DFT results

A neutral Ca vacancy in Sr2CaO3 in P-3m1 (under -2.4% of biaxial strain in the (0001) plane ({111} on the underlying cubic axes), 24-atom cell, from the pure elements) was studied in PBE+D3(BJ) (remark: doubtful: it includes the strain energy of another functional's geometry), where its formation energy equals 8.66 eV.

A neutral Se vacancy in Mo2SeTe3 in P3m1 (24-atom cell, from the pure elements) was studied in vdW-DF-cx (remark: doubtful: it includes the strain energy of another functional's geometry), where its formation energy equals 3.79 eV.

Within DFT (LDA), a neutral S vacancy defect (site 1 of 4) in ZrSn3S8 in C2/m, #12 (supercell size: 24 atoms, reference: pure elements) is found to have a formation energy of 1.95 eV.

Within PET-OMat-S (machine-learned potential), neutral antisite Al on the In sublattice in In2GaAlSb4 in Pmm2, #25 (supercell size: 32 atoms, reference: pure elements) is found to have a formation energy of -0.06 eV.